We ran Boltzmann equation in PET-MAD, on a structure that the potential relaxed and DFT didn't on Lu5Mo2O12 [C2/m] (temperature: 300) and found that its share of the lattice thermal conductivity that is tunnelling between modes at 300 K by the Boltzmann equation in a learned potential is 7.94 %, its share of the heat-carrying phonons' scattering that is by four-phonon collisions at 300 K by the Boltzmann equation in a learned potential is 4.3 %, its free path beyond which half of the heat is carried at 300 K by the Boltzmann equation in a learned potential is 37.9 nm, its lattice thermal conductivity along a at 300 K by the Boltzmann equation in a learned potential is 4.78 W/(m K), its lattice thermal conductivity along b at 300 K by the Boltzmann equation in a learned potential is 5.16 W/(m K) and its lattice thermal conductivity along c at 300 K by the Boltzmann equation in a learned potential is 3.41 W/(m K). We ran r²SCAN+rVV10 on orthorhombic As1 K1 Pb1 [#62] and found that its net magnetic moment is 0.0 μB/atom. When orthorhombic Eu1 S6 Ta2 W1 [#38] (temperature: 300) is calculated with DFT (r2SCAN), the share of the heat-carrying phonons' scattering that is by four-phonon collisions at 300 K by the Boltzmann equation in r2SCAN is 7.6 % and the free path beyond which half of the heat is carried at 300 K by the Boltzmann equation in r2SCAN is 44.8 nm. When orthorhombic As1 Mg4 Si1 [#65] is calculated with r²SCAN, with independent particles, the film's extinction coefficient k at 365 nm is 2.47 and the film's refractive index n at 365 nm is 3.07. We ran r²SCAN+U on hexagonal Au1 Co4 Cu3 O8 [#187] and found that its bulk modulus is 205 GPa. We ran hybrid DFT (HSE06) on orthorhombic Ag1 Cu1 O4 V1 [#62] (temperature: 300) and found that its share of the heat-carrying phonons' scattering that is by four-phonon collisions at 300 K by the Boltzmann equation in HSE06 is 23.7 % and its free path beyond which half of the heat is carried at 300 K by the Boltzmann equation in HSE06 is 5.1 nm. When tetragonal Ag2 Ge1 Hg1 Te4 [#82] is calculated with Boltzmann transport at a constant relaxation time (r²SCAN's bands fitted to HSE06's, with spin-orbit coupling), the conductivity mass with 10²⁰ holes per cm³ at 300 K is 0.49 mₑ, the Seebeck coefficient with 10²⁰ holes per cm³ at 300 K from the bands alone is 94 μV/K, the ratio of the best axis's peak power factor with electrons at 300 K to the worst axis's at that doping is 1.0, the ratio of the best axis's peak power factor with holes at 300 K to the worst axis's at that doping is 1.0, the complexity factor with 10²⁰ electrons per cm³ at 300 K is 1.8 and the complexity factor with 10²⁰ holes per cm³ at 300 K is 1.8. When Li5Pd4Pt [P-6m2] is calculated with DFT (r2SCAN), the computed band gap is 0.0 eV. When tetragonal Ba2 O4 Ta1(001) [#139] is calculated with DFT (r2SCAN), the work function is 2.6 eV. We ran r²SCAN, harmonic on hexagonal Dy1 Ga2 [#191] (element: Ga) and found that its lowest optical phonon at Γ (negative if imaginary) by r2SCAN is 40 cm⁻¹, its highest phonon at Γ without the LO shift by r2SCAN is 277 cm⁻¹, its lowest phonon among the waves that double the cell (negative if imaginary) by r2SCAN is 48 cm⁻¹, its most imaginary phonon (negative, or 0 if there is none) by r2SCAN is 0 cm⁻¹, its top of the phonon spectrum by r2SCAN is 282 cm⁻¹ and its mean phonon frequency by r2SCAN is 138 cm⁻¹. We ran hybrid DFT (HSE06) on tetragonal Pb4 Se5 Sr1 [#139] and found that its computed band gap is 1.2 eV. When Cu6AlSi [Pmm2] is calculated with DFT (r2SCAN), the formation energy is -0.1 eV/atom. When rhombohedral Na1 Se2 Zr1(0001) [#166] is calculated with DFT (r2SCAN), the surface energy is 0.6 J/m2. We ran DFT (r2SCAN) on trigonal Bi4 Ge1 Te7 [#164] and found that its net magnetic moment is 0.0 μB/atom. When triclinic As6 Cd1 Mg2 S1 Si3 Zn1 [#1] is calculated with r²SCANh, the static dielectric constant is 11. When trigonal Al1 Ga2 N3 [#156] (temperature: 300) is calculated with Boltzmann equation in PET-MAD, on a structure that the potential relaxed and DFT didn't, the mean lattice thermal conductivity at 300 K by the Boltzmann equation in a learned potential is 140.57 W/(m K), the lattice thermal conductivity in its best direction at 300 K by the Boltzmann equation in a learned potential is 156.48 W/(m K), the lattice thermal conductivity in its worst direction at 300 K by the Boltzmann equation in a learned potential is 108.74 W/(m K), the ratio of the best direction's lattice thermal conductivity to the worst's at 300 K by the Boltzmann equation in a learned potential is 1.44, the mean lattice thermal conductivity with one isotope of each element at 300 K by the Boltzmann equation in a learned potential is 157.49 W/(m K) and the mean width of the phonons, as a share of their frequency, at 300 K by the Boltzmann equation in a learned potential is 0.25 %. We ran r²SCAN+U on Gd3BiTi4O14 [P21] and found that its computed band gap is 3.2 eV. We ran DFT (r2SCAN) on trigonal As2 Cu1 Lu1 Zn1 [#156] and found that its net magnetic moment is 0.0 μB/atom. When triclinic Bi2 I4 O1(100) [#2] is calculated with r²SCAN+rVV10, the surface energy is 0.1 J/m2. When rhombohedral C2 N5 Nb3 Ti4 [#166] is calculated with DFT (r2SCAN), the shear modulus is 193 GPa and the Young's modulus is 478 GPa. When monoclinic Al3 N5 Zn1 Zr1 [#4] is calculated with DFT (r2SCAN), the volume is 12 Å³/atom. When monoclinic As1 Ge1 P1 Zn1 [#9] is calculated with r²SCANh, the computed band gap is 1.7 eV. When Mg2Hf2(CN2)3N2 [R-3m] is calculated with DFT (r2SCAN) (remark: or more), the electron mass in the heaviest direction is 50 mₑ and the hole mass in the heaviest direction is 50 mₑ. When cubic CF4 (tetrafluoromethane) [#217] is calculated with r²SCAN+rVV10, the density is 2.21 g/cm³, the energy above competing phases is 10 meV/atom and the cohesive energy is 4.28 eV/atom.